Simulation summary

Ca2CoWO6 (space group R3) was studied in r2SCAN+U, where its modulus of the Co atomic spin moment with SO coupling equals 2.59 μ_B.
Y₂PO (space group Pmmn, #59) was studied in r2SCAN, where its principal component of the electric field gradient at the phosphorus site equals -1.10 ×10²¹ V/m², its EFG asymmetry (P) equals 0.99, its principal component of the electric field gradient at the oxygen site equals 1.28 ×10²¹ V/m², its EFG asymmetry (O) equals 0.16, its O quadrupolar coupling magnitude equals 0.790 MHz and its highest O NQR frequency equals 0.236 MHz.
SrLaAgTe3 (space group P21/m) was studied in r2SCAN+rVV10, where its occupied Te 5s band centre relative to the VBM equals -10.49 eV, its number of 5p electrons per tellurium atom in filled states equals 4.9 and its occupied Te 5p band centre relative to the VBM equals -1.97 eV.
Ga₂TeS₂ (space group Cc, #9) was studied in r2SCAN+rVV10, where its electron effective mass m* equals 0.43 m_e.